{"formula": "dried a-SiO2 slab with a free OH coverage of 1.4 nm⁻² and strained Si exposed at the surface", "case": "intact adsorbed EtSH, θ = 0.69 nm⁻²", "xc": "r2SCAN on r2SCAN+rVV10 geometries", "remark": "one small patch, and a learned potential made the glass; the surface is metastable, as it has a lower form; at best metastable, as a reacted form is lower", "adsorbate-induced vacuum level shift relative to the adsorbate-free surface [eV]": -0.79}